DFT results

Calculations on CuBC<sub>4</sub>N<sub>4</sub> (copper(I) tetracyanoborate) (P-43m) with MACE-MPA-0 (machine-learned potential) yield an atomic volume of 15.4 A^3/atom.

Calculations on GaAlSe2 (P-6m2) (-2% biaxial strain in the (0001) plane) with DD-r2SCANH yield an energy at which optical absorption first reaches 10 per micrometre of 3.951 eV, a reflectivity at 589 nm of 20.20 %, a refractive index at a wavelength of 589 nm of 2.633, a k at 589 nm of 0.000, a refractive index at a wavelength of 193 nm of 2.682 and a k at 193 nm of 2.151.